Computed values

| Crystal | Symmetry | Case | Functional | Result |
|---|---|---|---|---|
| Zn6Sr5 | C2/m, monoclinic | - | r2SCAN+D3(BJ)-ATM | density of states N(E) averaged over approximately E_F ± 0.4 eV 0.776 states/eV per atom |
| VFeRh14 | P4/mmm | Au substituting for Rh (site 4 of 5), 1 in 28 | GGA-PBEsol | density of states N(E) averaged over approximately E_F ± 0.4 eV 1.213 states/eV per atom; spin polarisation near the Fermi level 2.29 %; total spin magnetic moment of the cell 6.419 Bohr magnetons; largest on-site spin moment 2.913 Bohr magnetons |
| MnCo4Ni2 | Cm | - | DFT-LDA | density of states N(E) averaged over approximately E_F ± 0.4 eV 1.487 states/eV per atom; spin polarisation near the Fermi level -26.54 %; largest on-site spin moment 1.568 Bohr magnetons |
| NbZrTe4 | P-3m1, trigonal | neutral Te_Nb, 24-atom cell | HISS | density of states N(E) averaged over approximately E_F ± 0.4 eV 0.325 states/eV per atom |
| Zn2NiSc3 | C2/m, monoclinic | Pd_Ni, 1 in 4 | GGA-PBEsol | density of states N(E) averaged over approximately E_F ± 0.4 eV 0.753 states/eV per atom |
| Pd2IrCo3Y8 | Pm, monoclinic | - | r²SCAN | density of states N(E) averaged over approximately E_F ± 0.4 eV 0.541 states/eV per atom; ΔE_mix vs. R-3m Y4Ir2Pd and R-3m Y4Co2Pd 1.962 meV/atom |
| BaZn2AlGa4 | Immm | - | HSEsol | density of states N(E) averaged over approximately E_F ± 0.4 eV 0.216 states/eV per atom |
| InY3O | Pm-3m, cubic | Cd_In, 1 in 8 | SCAN | density of states N(E) averaged over approximately E_F ± 0.4 eV 0.560 states/eV per atom |
| Ti2HfCN2 | P-3m1 | P substituting for N (site 3 of 3), 1 in 16 | GGA-PBEsol | density of states N(E) averaged over approximately E_F ± 0.4 eV 0.335 states/eV per atom |
| AuMoV2 | P4/mmm, tetragonal | neutral vanadium antisite on the Au site, 32-atom cell | r²SCAN | density of states N(E) averaged over approximately E_F ± 0.4 eV 1.023 states/eV per atom |
| InMgCa | P4/nmm, tetragonal | Sn_Mg, 1 in 16 | GGA-PBEsol | density of states N(E) averaged over approximately E_F ± 0.4 eV 0.499 states/eV per atom |
| Ca2MgNi4Sb3 | P-4m2 | neutral Ni-on-Sb antisite (4-fold site), 30-atom cell | HSE | density of states N(E) averaged over approximately E_F ± 0.4 eV 0.436 states/eV per atom |
| AgAu2 | Fddd, orthorhombic | In_Ag, 1 in 8 | HSE | density of states N(E) averaged over approximately E_F ± 0.4 eV 0.232 states/eV per atom |
| Ga4Pt3IrSr2 | C222, orthorhombic | Sn_Ga (site 3 of 3), 1 in 12 | HSE | density of states N(E) averaged over approximately E_F ± 0.4 eV 0.370 states/eV per atom |
| InCu2Pd3 | C2/m, monoclinic | Sn_In, 1 in 6 | HSE | density of states N(E) averaged over approximately E_F ± 0.4 eV 0.235 states/eV per atom |
| TaTi2SnSe8 | P3m1 | neutral Se vacancy (site 5 of 8), 36-atom cell | MS-B86bl | density of states N(E) averaged over approximately E_F ± 0.4 eV 0.309 states/eV per atom |
| Mo6CaS8 | R-3, rhombohedral | P_S (next to 1 Ca and 3 Mo), 1 in 16 | r²SCAN | density of states N(E) averaged over approximately E_F ± 0.4 eV 0.504 states/eV per atom |
| Sc6Y2O | Fm-3m, cubic | F_O, 1 in 4 | r²SCAN | density of states N(E) averaged over approximately E_F ± 0.4 eV 1.425 states/eV per atom |
| AlZnCuNi | P4mm, tetragonal | Pb_Al, 1 in 8 | r²SCAN | density of states N(E) averaged over approximately E_F ± 0.4 eV 0.339 states/eV per atom |
| Sn6Cu3Au2Co | P3m1, trigonal | Cd_Cu (next to 1 Co, 1 Cu and 6 Sn), 1 in 9 | HSE12 | density of states N(E) averaged over approximately E_F ± 0.4 eV 0.330 states/eV per atom |
| SrRh2Sn2 | Cmme | - | r2SCAN+SOC | density of states N(E) averaged over approximately E_F ± 0.4 eV 0.553 states/eV per atom |
| ZrHf2C2N | P3m1, trigonal | Nb_Hf (next to 3 C and 3 N), 1 in 8 | DFT-LDA | density of states N(E) averaged over approximately E_F ± 0.4 eV 0.213 states/eV per atom |
| Ga2AlZn2AuY3 | Amm2, orthorhombic | - | r²SCAN | density of states N(E) averaged over approximately E_F ± 0.4 eV 0.428 states/eV per atom; ΔE_mix vs. P-62m Y3AuZn2Al3 and P-62m Y3AuZn2Ga3 -3.704 meV/atom |
| Ag9Al2Sn | P4/mmm | neutral Ag vacancy (site 3 of 4), 24-atom cell | GGA-PBEsol | density of states N(E) averaged over approximately E_F ± 0.4 eV 0.319 states/eV per atom |
| Ga5Sc4Ba | P4/mmm, tetragonal | - | GGA-PBEsol | density of states N(E) averaged over approximately E_F ± 0.4 eV 0.603 states/eV per atom |
| La2Ir5Ni5 | Pmmm | Pt substituting for Ir (next to 4 Ir and 4 Ni), 1 in 10 | r2SCAN-L | density of states N(E) averaged over approximately E_F ± 0.4 eV 0.942 states/eV per atom |
| Ni3PdCo3 | I4mm, tetragonal | neutral Va_Ni (next to 8 Co and 4 Ni), 35-atom cell | r²SCAN | density of states N(E) averaged over approximately E_F ± 0.4 eV 0.980 states/eV per atom; spin polarisation near the Fermi level -70.21 %; total spin magnetic moment of the cell 40.52 Bohr magnetons; largest on-site spin moment 2.113 Bohr magnetons |
| 1T-vanadium disulfide | P-3m1, trigonal | - | TM | density of states N(E) averaged over approximately E_F ± 0.4 eV 0.571 states/eV per atom; spin polarisation near the Fermi level 30.61 %; largest on-site spin moment 0.821 Bohr magnetons |
| Sn2InAg5Au4 | P3m1, trigonal | Zn_Sn (site 1 of 2), 1 in 8 | HSE | density of states N(E) averaged over approximately E_F ± 0.4 eV 0.258 states/eV per atom |
| CoNbP | P31m, trigonal | neutral Va_Nb, 27-atom cell | r²SCAN | density of states N(E) averaged over approximately E_F ± 0.4 eV 0.728 states/eV per atom |
| WMo5Nb2 | Immm, orthorhombic | - | GGA-PBEsol | density of states N(E) averaged over approximately E_F ± 0.4 eV 0.510 states/eV per atom; polycrystalline shear modulus in the Voigt-Reuss-Hill approximation 114.6 GPa; Hill-averaged Young's modulus 299.8 GPa; frequency of the highest optical mode at Γ in the computed cell 273.0 cm⁻¹; ΔE_mix vs. Immm NbMo3 and Immm NbW3 4.565 meV/atom; Hill-averaged Poisson ratio 0.308 |
| Mg3Ga13 | Amm2 | Zn substituting for Ga (site 3 of 7), 1 in 26 | r2SCAN+rVV10 | density of states N(E) averaged over approximately E_F ± 0.4 eV 0.336 states/eV per atom |